Computed values

Zn6Pd4ScZr (#107) | AM05 (remark: doubtful: it includes the strain energy of another functional's geometry) | E_form: -0.5 eV per atom
W2Nb2CN3 (Amm2) | r²SCAN | E_form: -0.8 eV per atom